Calculated properties

r2SCAN predicts that the point defect Fe<sub>In</sub> in bixbyite In<sub>2</sub>O<sub>3</sub> (indium site with S<sub>6</sub> site symmetry, charge +1, 4 unpaired electrons) has a d(Fe–O) for the 2 closest O atoms of 1.91 Å, a harmonic iron–oxygen stretch constant for the 2 closest oxygen atoms of 4.5 eV/Å², an iron–oxygen separation for the 3rd to 4th closest neighbouring oxygen atoms of 1.93 Å, a Fe–O bond-stretching force constant k (3rd–4th closest O atoms) of 3.9 eV/Å², a Fe–O distance (5th to 6th nearest O atoms) of 2.15 Å and a Fe–O stretching force constant for the 5th to 6th nearest O atoms of -0.3 eV/Å².